crystal, space group, case, functional, remark, result
H interstitial near the Ge(001) interface with HfO2, -, "3.8 Å into the amorphous HfO2 from interface 1, the upper (001) face of Ge against HfO2, bonded to 1 O at charge +1, bonded to 3 Hf at charge -1", r2SCAN meta-GGA, one site in one model; one charge is only metastable; includes a wider rearrangement of the stack; its rebonding leaves an atom further out short of a bond; its depth differs with its charge; the same calculation in HSE06 missed its lab check, thermodynamic charge-state transition energy (+1/0) from the top of the germanium valence band 1.63 eV; thermodynamic charge-state transition energy (+1/-1) from the top of the germanium valence band 0.79 eV
cubic Pt, Fm-3m, "free-standing (111) slab, 1.13 nm thick,, 5 atomic layers, with 7.5 O atoms/nm² adsorbed in an ordered layer on the top face, 300 K, current along [10-1]", DFT (PBEsol), not checked against measurements, width-normalised ballistic conductance for a chemical potential shift of -0.2 eV 19.8 G₀/nm; width-normalised ballistic conductance for a chemical potential shift of -0.1 eV 19.0 G₀/nm; width-normalised ballistic conductance for a chemical potential shift of +0.1 eV 15.5 G₀/nm; width-normalised ballistic conductance for a chemical potential shift of +0.2 eV 14.1 G₀/nm
reaction HCOOH* → HCO* + OH* on Ru(0001) precovered with 1.9 (MeCp) per nm², -, 1.59 nm² cell, harmonic transition-state theory on r²SCAN+rVV10//rev-vdW-DF2, the same calculation in rev-vdW-DF2 missed its lab check on clean surfaces' barriers; any barrier to entering the layer is left out, log10 of the unblocked reaction probability per gas-surface encounter at 300 °C (no blocking by the layer) 0.0
Al2O3/Si(001) stack, -, O atom (bonded to 3 Al at 1.85 to 1.96 Å; 2.8 Å from the defect's centre; 6.0 Å into the amorphous Al2O3 from the interface) at an O vacancy (charge 0; 3.8 Å into the amorphous Al2O3 from the interface) in a stack, PBEsol ΔSCF on HSE06 geometries, atoms' shifts narrowly missed their lab check; one small model of the interface; includes a wider rearrangement of the stack, O 1s BE shift vs. the same atom without the defect 0.41 eV; initial-state contribution to the O 1s core-level shift relative to the same atom without the defect 0.79 eV; core-hole screening contribution to the O 1s shift with respect to the same atom in the absence of the defect -0.38 eV
fluorinated silica glass (SiOF) at 7 at.% F (simulated as Si36F8O68), -, "one Xe atom, at one cell's bottleneck, in a ring of 10 Si and 10 O atoms, centred 1.55 Å from the nearest atom of the undisturbed glass, closest contact Xe to F 2.80 Å", r²SCAN+rVV10, the glass is a bond-switching model, "site-to-site jump distance across the barrier 2.6 Å; maximum net displacement of a glass atom in the jump over the barrier 1.7 Å; E_m of that single hop from its higher-energy site (coarser settings) 0.31 eV; hopping barrier for that one jump from its deeper minimum, using coarser settings 0.53 eV"
amorphous Ga-Zn oxide (Ga:Zn = 1:5), -, "Zn atom (neighbours O at 1.86, 1.94, 2.19 and 2.26 Å; nearest metal Zn at 2.84 Å; 2.59 Å from the defect) at interstitial H (charge +1; as a hydroxyl; nearest metals Zn at 2.5 Å, Ga at 2.5 Å, Zn at 2.5 Å, Zn at 2.6 Å and Zn at 2.7 Å)", LAK ΔSCF on r²SCAN geometries, "not checked against measurements; a learned potential made the glass; without the cell's charged background, about 0.2 eV higher per unit of positive charge", Zn 2p core-level shift (CLS) from the mean Zn binding energy in the pristine film 0.80 eV
first transition state in the aqueous oxidation of the Ge-Ge bond of GeH(OH)2-GeH3 (a cluster model of germanium) by H2SO5, -, "3 further explicit waters, etchant at 1 mol/L, its parts already together, multistep oxidation; at this point: Ge-O forms", ωB97M-V/SMD//B3LYP-D4, -, bond order (Wiberg) of the Ge–Ge linkage to the departing fragment 0.94; q_IAO(central Ge) 1.03 e; intrinsic atomic orbital (IAO) charge of the departing germanium 0.31 e
gas-phase dissociative ionization e⁻ + Co(vtms)(CO)2(NO) → Co(vtms)(CO)2⁺ + NO + 2 e⁻, -, vtms: vinyltrimethylsilane, PBE0-D3(BJ)//ωB97X-D3(BJ), not checked against measurements, thermochemical onset at 0 K 8.01 eV
amorphous In-Ga oxide (In:Ga = 1:2), -, "O atom (bonded to 1 In and 3 Ga; 2.82 Å from the defect) at an O vacancy holding two H (charge +2; as one H on metal and a hydroxyl; the missing O was bonded to 2 In and 1 Ga; nearest metals Ga at 1.9 Å, In at 2.7 Å, Ga at 3.0 Å, Ga at 3.2 Å and In at 3.4 Å)", r2SCAN meta-GGA, "not checked against measurements; a learned potential made the glass; without the cell's charged background, about 0.2 eV higher per unit of positive charge; with the core hole its sign may differ", "O 1s binding energy shift in the initial-state approximation, relative to the O mean in the pristine film -0.05 eV; initial-state ΔBE(O 1s) vs. the same atom without the defect -0.04 eV"
"indium zinc oxide (amorphous, 5 In per 1 Zn)", -, "O atom (bonded to 4 In and 1 Zn; 3.46 Å from the defect) at an O vacancy (charge +2; the missing O was bonded to 2 In and 1 Zn; nearest metals Zn at 2.3 Å, In at 2.5 Å, In at 2.9 Å, Zn at 3.2 Å and In at 3.2 Å)", LAK on r²SCAN geometries, such values missed their lab check; a learned potential made the glass, ¹⁷O C_Q -1.90 MHz
amorphous InGaZnO4, -, "In atom (with a share of the trapped electrons; neighbours O at 2.14, 2.18 and 2.33 Å; nearest metal Zn at 2.70 Å; 1.86 Å from the defect) at an O vacancy holding one H (charge -1; as H on metal; the missing O was bonded to 1 In, 1 Ga and 1 Zn; nearest metals Zn at 1.7 Å, In at 1.9 Å, Ga at 2.3 Å, Ga at 2.6 Å and Ga at 3.1 Å)", r2SCAN meta-GGA, "a learned potential made the glass; it may ionize in a larger cell; metals trap two of the electrons, and in HSE06 such forms are almost never as stable as charge +1", "change in atomic-sphere s occupancy Δn_s (same atom, with the defect minus without) 0.20"
SiH4* dissociation to SiH3* + H* on I/Mo(110) with 6.2 I atoms/nm², -, 1.12 nm² cell, harmonic transition-state theory on r²SCAN+rVV10//rev-vdW-DF2, "the same calculation in rev-vdW-DF2 missed its lab check on clean surfaces' barriers; the layer rearranges into a higher form than its reference, and a lower one may exist; it may split as it lands; the saddle is mainly another motion than the bond's breaking", "log10(k_1/s⁻¹), forward step, T = 200 °C 10.6; log10(k_1/s⁻¹), forward step, T = 300 °C 11.3; log10(k_1/s⁻¹), forward step, T = 400 °C 11.8"
Rh(acac)(cod) adsorbed on Rh(211) precovered with 5.6 Al per nm², -, "1.78 nm² cell, acac: acetylacetonate, cod: 1,5-cyclooctadiene", r²SCAN+rVV10//rev-vdW-DF2, the same calculation in rev-vdW-DF2 missed its lab check on clean surfaces; it may split as it lands; the slab's lower magnetic state isn't used, E_ad (negative = bound) -3.76 eV
thermal Mo(CO)6/(CH3)3CNH2 ALD of Mo2N on β-Mo2N(001) with Mo/N termination, -, "doses: 10 Pa for 2 s then 100 Pa for 10 s, with 5 s purges", a mean-field microkinetic model on r²SCAN+rVV10//rev-vdW-DF2 (worse than guessing on published processes), "this model missed its lab check; the model lacks some of a nitride's states, so a lack of growth may be false; growth from the precursor alone may be false; the model has no sink for the precursor's carbon, so any that stays limits growth; no growth of Mo2N, with solid C favoured; that may be false, as this functional puts deposition too far uphill", net per-cycle Mo growth at 100 °C 0.00 atoms/nm²; net per-cycle N growth at 100 °C 0.00 atoms/nm²; net per-cycle Mo growth at 200 °C 0.00 atoms/nm²; net per-cycle N growth at 200 °C 0.00 atoms/nm²
ScAl, Pm-3m, "Cd migration by the vacancy mechanism, on Sc's site, paired with a vacancy of Sc", r2SCAN meta-GGA, "not checked against measurements; the whole cell distorts, so it may depend on the cell's size; an upper bound; activation energies built on it missed their lab check", migration barrier in all three dimensions 1.52 eV; energy of the highest solute–vacancy exchange transition state above the lowest-energy solute–vacancy pair 1.13 eV
"indium gallium oxide (amorphous, 1 In per 1 Ga)", -, metal with a share of the trapped electrons at interstitial H (charge -1; with two electrons trapped on metals), r²SCAN ΔSCF, "not checked against measurements; a learned potential made the glass; without the cell's charged background, about 0.2 eV higher per unit of positive charge; some sites may ionize in a larger cell; some sites aren't minima in HSE06; most sites include a lasting rearrangement of the glass; most sites are probably less stable than at charge +1", "In 3d BE shift vs. the defect-free film's In mean (average of 47 In sites) -0.44 eV; In 3d binding energy minus its mean value in the defect-free film (minimum over 47 In sites) -1.00 eV; In 3d binding energy minus its mean over In atoms in the defect-free film, highest of 47 sites where the atom in question is In 0.08 eV; average In 3d chemical shift for indium bonded to 3 O (8 sites, relative to the mean indium binding energy in the defect-free film) -0.59 eV; average In 3d chemical shift for indium bonded to 4 O (26 sites, relative to the mean indium binding energy in the defect-free film) -0.37 eV; average In 3d chemical shift for indium bonded to 5 O (11 sites, relative to the mean indium binding energy in the defect-free film) -0.43 eV"
"aqueous-phase rupture of the Si–N linkage in Si(CH3)(OH)2-NHSiH3, a cluster mimicking SiCN, by a pair of HF molecules", -, "3 further explicit waters, etchant at 1 mol/L, its parts already together, associative path", ωB97M-V/SMD//B3LYP-D4, this method missed its lab check; ωB97M-V's Si-N barriers are far below those from measured etch rates, ΔG‡ component at 25 °C from the electronic energy in vacuum -11.5 kJ mol⁻¹; continuum solvation contribution to ΔG‡ at 25 °C -17.0 kJ mol⁻¹; vibrational zero-point term in the activation Gibbs energy at T = 25 °C 12.1 kJ mol⁻¹; thermal enthalpy part of the Gibbs energy barrier at 25 °C -0.2 kJ mol⁻¹; entropy correction (-TΔS) to the Gibbs activation energy at 25 °C 55.4 kJ mol⁻¹
the aqueous oxidation of the Si-Ge bond of Si(OH)2F-GeH3 (a cluster model of SiGe) by HO2⁻, -, "3 further explicit waters, etchant at 1 mol/L, multistep oxidation", PBE0-D3(BJ)/SMD//B3LYP-D4, this method missed its lab check; the vibrations don't confirm a saddle; ωB97M-V's barriers for Ge and SiGe are far above those from measured etch rates, "activation free energy at 25 °C (largest rise from the reactants or any earlier minimum) 35.5 kJ mol⁻¹; log10 k (Eyring, per bond, k in s⁻¹, 25 °C, 1 M etchant) 6.6"
hexagonal NbN, P-6m2, "Cl hopping between interstitial positions, at rest Cl takes a site of N and pushes that atom out, in the fastest direction, along [001]", RPBE + harmonic transition-state theory on rescaled r²SCAN geometries and vibrations, "not checked against measurements; the small cell strains the interstitial, raising its energy; the small cell strains the saddle, raising its energy; a lower path may have been missed; most of the impurity would be trapped at vacancies, so a measured diffusivity would be lower; reaching this path from the most stable site may cost more", log10 of the diffusion coefficient in m²/s at 100 °C -51.3; log10 of the diffusion coefficient in m²/s at 400 °C -31.4; log10 of the diffusion coefficient in m²/s at 800 °C -22.2; Arrhenius activation energy E_a of diffusion at 400 °C 3.30 eV; log₁₀ of the diffusivity prefactor in m²/s at 400 °C -6.7
Co(0001) (clean surface), -, "surface Co atom (bonded to 9 Co, and to N of the adsorbate; 0.3 Å above the adsorbate-free surface's top heavy atom) beside intact adsorbed NEt3, coverage 1.19 per nm²", RPBE ΔSCF on r²SCAN+rVV10 geometries, "its lab check passed, but had no case like this; about the mean of a spin-split line", Co 2p3/2 core-level shift with respect to the substrate line -0.21 eV
Mg on the Al sublattice at the Σ5 (310)[001] symmetric tilt GB of Cu3Au-type Al3Sc, -, "substituting for Al 1.9 Å from the boundary plane, one solute atom per 1.06 nm²", r2SCAN meta-GGA, not checked against measurements, ΔE_seg from a substitutional site in bulk Al3Sc (negative = attractive) 0.01 eV
wurtzite ZnO, -, "S atom occupying an O lattice site, charge +1, spin 1/2, about C1 symmetry, nucleus: Zn with 3 O at 1.95 to 1.96 Å and 1 S at 2.27 Å, 2.27 Å from the atom with the most spin", PBEsol on HSE06 geometries, this charge is never the stable one; not fully relaxed; probably depends on the cell's size; sensitive to the k-mesh; the isotropic part lacks core polarization, isotropic hyperfine coupling constant of ⁶⁷Zn -3.74 MHz; b(⁶⁷Zn) (hyperfine convention A∥ = a + 2b) -0.78 MHz
amorphous In-Ga-Zn-O (In:Ga:Zn = 1:4:1), -, "In atom (bonded to 5 O; 2.52 Å from the defect) at interstitial H (charge +1; as a hydroxyl; nearest metals Ga at 2.3 Å, In at 2.5 Å, In at 2.5 Å, Ga at 2.6 Å and Ga at 2.8 Å)", r2SCAN meta-GGA, "not checked against measurements; a learned potential made the glass; without the cell's charged background, about 0.2 eV higher per unit of positive charge; with the core hole its sign may differ", "In 1s binding energy shift in the initial-state approximation, relative to the In mean in the pristine film -0.20 eV; initial-state ΔBE(In 1s) vs. the same atom without the defect 0.24 eV"
HfZrO4, Pc, "Ti-N pair (Ti(Hf)–N(O)), polar orthorhombic phase, Hf and Zr in alternate (001) planes, charge +1, on the O site with 2 Hf at 2.04 to 2.14 Å and 1 Zr at 2.17 Å, atom: Ti with 6 O at 1.92 to 2.18 Å and 1 N at 2.09 Å, part of the defect", PBEsol ΔSCF on r²SCAN geometries, "such values missed their lab check, which had only other elements", Ti 2p XPS chemical shift vs. Ti on the Hf site (q = 0) -0.25 eV
surface step Al(CH3)2Cl* + NiCl2* → Al(CH3)2Cl2* + NiCl* on the aluminum-terminated (100) face of NiAl, -, -, r²SCAN+rVV10//rev-vdW-DF2, "the same calculation in rev-vdW-DF2 missed its lab check; only an estimate, as no saddle converged; further bonds break past the saddle; the top lies below the separated reactants or products", reaction barrier referenced to the separately adsorbed reactants 0.33 eV
"Pca2₁ Hf0.5Zr0.5O2:N (3.12% anion-site substitution, 1.56% of O sites vacant for charge compensation)", -, "(001) film at -2% biaxial strain, one quasi-random Hf16Zr16O61N2 cell, uniform polarization reversal with the polar and spacer layers swapping roles", HSE06 on r²SCAN+rVV10 geometries, not checked against measurements, barrier height for polarization switching 67.8 meV per formula unit
gaseous CpH, -, name: cyclopentadiene, binary-encounter-Bethe (BEB) theory on G0W0 levels//ωB97X-D3(BJ), not checked against measurements, total electron impact ionisation cross-section at 10 eV 0.261 Å²; total electron impact ionisation cross-section at 12 eV 0.752 Å²; total electron impact ionisation cross-section at 15 eV 2.04 Å²; total electron impact ionisation cross-section at 20 eV 4.68 Å²; total electron impact ionisation cross-section at 30 eV 8.65 Å²; total electron impact ionisation cross-section at 50 eV 11.8 Å²
tetragonal HfSiO4, I41/amd, "La-B pair (La(Hf)–B(Si)), charge 0", r2SCAN meta-GGA, -, "average Bader charge of 3 O atoms 3.1 Å from the defect center -1.49 e; Hf Bader charge (one atom, 3.9 Å from the defect center) 2.73 e; O Bader charge (one atom, 4.0 Å from the defect center) -1.48 e; O Bader charge (one atom, 4.2 Å from the defect center) -1.49 e; O Bader charge (one atom, 4.6 Å from the defect center) -1.48 e; O Bader charge (one atom, 4.8 Å from the defect center) -1.49 e"
"hydroxylated monoclinic HfO2(-111), with 2.3 terminal OH and 2.3 bridging OH per nm²", -, "reaction O-H* + V(NMe2)4 → O-V(NMe2)3* + HNMe2 (first ligand exchange), 1.31 nm² cell", RPBE//r²SCAN+rVV10, r2SCAN+rVV10 missed its lab check on barriers; a lower path may exist, E_a (relative to the adsorbed state) 0.39 eV; E_TS relative to separated reactants 1.47 eV; reverse activation energy from the adsorbed products 0.58 eV
wurtzite AlN, P63mc, "Sc on Al's site next to a vacancy of N, charge +2, spin 1/2, about Cs symmetry, nucleus: Al with 3 N at 1.82 to 1.84 Å, 3.43 Å from the atom with the most spin", DD-PBE0 on HSE06 geometries, the isotropic part lacks core polarization, isotropic ²⁷Al HFCC -8.27 MHz; ²⁷Al anisotropic hyperfine constant b (A∥ = a + 2b) 1.84 MHz
gaseous BClI, -, name: chloroiodoboron, G0W0@ωB97X-D3(BJ)//ωB97X-D3(BJ), not checked against measurements, "binding energy of occupied level 1, counted from the highest, with levels of like energy grouped 8.5 eV; binding energy of occupied level 2, counted from the highest, with levels of like energy grouped 10.4 eV; binding energy of occupied level 3, counted from the highest, with levels of like energy grouped 10.7 eV; binding energy of occupied level 4, counted from the highest, with levels of like energy grouped 10.7 eV; binding energy of occupied level 5, counted from the highest, with levels of like energy grouped 12.7 eV; binding energy of occupied level 6, counted from the highest, with levels of like energy grouped 13.5 eV"
non-crystalline Zr2Al2O7, -, one Ar atom, transition-state theory on r²SCAN on r²SCAN+rVV10 geometries, "not checked against measurements; a learned potential made the glass; uncertain by an order of magnitude or more; a real film may be far more permeable; in some cells a lower path may be missing, or one of the path's saddles is unconfirmed, so the barrier may be too low", "base-10 logarithm of the dilute-gas permeability P in mol/(m s Pa) at 25 °C, median across 5 cells -113.9; base-10 logarithm of the dilute-gas permeability P in mol/(m s Pa) at 200 °C, median across 5 cells -77.1; base-10 logarithm of the dilute-gas permeability P in mol/(m s Pa) at 400 °C, median across 5 cells -58.5"